Calculated properties

HAsO3 (space group C2/c)
functional: rev-vdW-DF2
V/N: 10 Å³ per atom

SrHfSiO5 (space group C2/c), (100) surface, against: GaN
functional: r²SCAN
semilocal ionization energy: 6.61 eV
EA (semi-local DFT): 1.29 eV

olivine-type LiScSiO4
functional: HSE
calculated minimum direct band gap: 6.65 eV

NaSr4SnSe3S (space group Pmmn)
functional: r²SCAN
total magnetic moment per atom: 0.0 μB per atom